With PBE, we obtain for Bi4 Cu7 Mn1 in Amm2, no. 38 a density of electronic states g(E) within roughly 0.4 eV on either side of the Fermi level of 0.423 states/eV per atom, a spin polarisation in the vicinity of the Fermi level of -15.26 % and a maximum local spin moment of 3.404 Bohr magnetons.

With PBEsol, we obtain for Fe5 Sc1 in P6/mmm, no. 191 a theoretical electronic band gap of 0.00 eV.

Calculations on Fe1 O3 S1 Sc2 in P-6m2, no. 187 (AFM stacking of FM (0001) layers) with MS2 yield a density of electronic states g(E) within roughly 0.4 eV on either side of the Fermi level of 0.059 states/eV per atom and a maximum local spin moment of 3.602 Bohr magnetons.

Calculations on Cu1 Ga8 Lu2 in P4/mmm, no. 123 with r2SCAN yield a softest optical mode frequency at q = 0 (negative if unstable) of 61.53 cm-1.

Calculations on Sc3InN4 in R-3m with WC yield a theoretical electronic band gap of 0.61 eV.

With r2SCAN, we obtain for In1 N3 Sc1 Y1 in I4mm, no. 107 ((100) in-plane biaxial strain of +2%, no out-of-plane cell relaxation) a softest optical mode frequency at q = 0 (negative if unstable) of 80.03 cm-1.

Calculations on Ge1 N4 Si2 in P2₁/m, no. 11 (biaxial ε_∥ = -1.2%, (100) plane) with PBEsol (remark: doubtful) yield a m_e* of 0.57 m₀.

Calculations on Cd1 Hg1 Se3 Zn1 in P3m1, no. 156 with PBE yield a formation energy of -0.48 eV/atom.